Simulation summary

Formula  Symmetry  System  Method  Remark  Result
Bi3SbTe6  R-3m, #166  (0001) surface plane  r2SCAN+rVV10  -  E_vac − E_VBM 5.51 eV
Bi2Sr4Te  I-42d, #122  neutral point defect Vac(Te), Te-rich conditions  r2SCAN+rVV10  -  E_f 4.56 eV
Nb2CoSi2  Immm  -  DFT-r2SCAN  the magnetic order is undecided  total magnetic moment per atom 0.08 μB per atom
CeN4Zr2  Pnma, #62  -  DFT-r2SCAN  -  average volume per atom 13.0 Å3/atom